Simulation summary

formula, system, functional, pre-recoil S–O bond distance between the kicked species and the surface [angstrom], pre-recoil O–Mo bond distance between the kicked species and the surface [angstrom], ⟨d(S-O)⟩ within the group before the kick [angstrom], Q_Bader(group) before recoil [e], initial Bader charge of the S recoil atom [e], mean Bader charge ⟨q_Mo⟩ of its bonding partners before the recoil [e]
"monolayer of MoS2, then modified (S replaced by 2 O: 2.9 per nm²)", "recoil ejection of SO2 from the surface, kick along the outward normal to the group SO2 as a whole with ligands that it shared with its neighbours, which has 1 S-O and 1 O-Mo bonds to the surface and whose S lies 0.87 Å below the highest atom, 1.40 nm² cell at 0 K", DFT (r2SCAN), 1.70, 1.97, 1.50, 0.02, 2.47, 2.11